r2SCAN run on BaMn3Ge2 [P63/mmc] finished: reflectance trough wavelength = 430 nm, reflectance at the dip minimum = 33 %
r2SCAN run on Mg₅Ga₄Ge [P4/mmm, #123] finished: reflectance trough wavelength = 490 nm, reflectance at the dip minimum = 58 %